Simulation summary

Ti₂PtNiSi₄ (No. 6) by DFT (PBE) -> DOS near EF (about ±0.2 eV) 0.374 states/eV per atom
Ti₂SiGe (No. 47), under biaxial strain of -0.75% in the (001) plane by DFT (PBEsol) -> lattice constant a 3.604 angstrom, lattice constant b 3.743 angstrom, c 4.385 angstrom, theoretical density 5.516 g cm⁻³, ⟨dNN⟩ 2.598 angstrom, d_min(Si–first shell) 2.598 angstrom
MoS₂, isolated sheet by HSE06@PBE -> IP 6.0 eV
Na₂Li₃MnO₄ (No. 41) by PBE+U -> formation energy from the elements -1.9 eV atom⁻¹
InAl5Sb6 (P31m), +1.2% biaxial strain in the (10-10) plane by DFT (PBE) -> me* 0.06 m0
FeSi-type RuSi (P213) by DFT (PBE) (remark: doubtful: the gap is so narrow that the bands may be inverted) -> me* 1.02 m0
Sn₃S₂Se₄ (No. 164), P3̄m1-ordered, unlike-pair fraction 17% by r2SCAN+D3(BJ) -> formation energy from the elements -0.5 eV atom⁻¹
K₂MnO₂ (No. 72) by r2SCAN meta-GGA -> net magnetic moment μ 0.0 μ_B/atom